Calculated properties

4H-SiC in P63mc, substitutional vanadium impurity at the Si site neighboring a vacant C site, 4H polytype, charge +2, spin 1/2, on the hexagonal site of C and the quasi-cubic site of Si, about Cs symmetry, nucleus: Si with 4 C at 1.88 to 1.90 Å, 3.23 Å from the atom with the most spin, mean of 2 alike / DD-PBE0 on HSE06 geometries / Voronoi spin population of the atom 0.005 electrons
amorphous Al2O3/amorphous SiO2 heterostructure, O atom (bonded to 2 Si at 1.61 to 1.62 Å with an angle of 124°; 5.2 Å from the defect's centre; 2.7 Å into the amorphous SiO2 from the interface) at an O vacancy (charge 0; 0.5 Å into the amorphous Al2O3 from the interface) in a stack / PBEsol ΔSCF on HSE06 geometries (remark: atoms' shifts narrowly missed their lab check; one small model of the interface; includes this model's interface dipole) / O 1s chemical shift from the average binding energy in the bulk-like region of the amorphous Al2O3 in the absence of the defect 0.50 eV / oxygen 1s chemical shift excluding final-state screening, referred to the average photoemission line inside the amorphous Al2O3 film without the defect -0.02 eV / final-state contribution to the O 1s core-level shift relative to the mean line inside defect-free amorphous Al2O3 0.52 eV